## K2Au3 (#71), (100)-oriented surface, 4.8 Å thick layer
r2SCAN results
mean distance to the nearest neighbour: 3.025 Å
distance between the film's outermost nuclei: 3.586 Å
shortest distance between two atoms: 2.717 Å

## cubic GaP, (110)-oriented surface, 13.6 Å thick layer
r2SCAN results
mean distance to the nearest neighbour: 2.341 Å
distance between the film's outermost nuclei: 11.95 Å
shortest distance between two atoms: 2.316 Å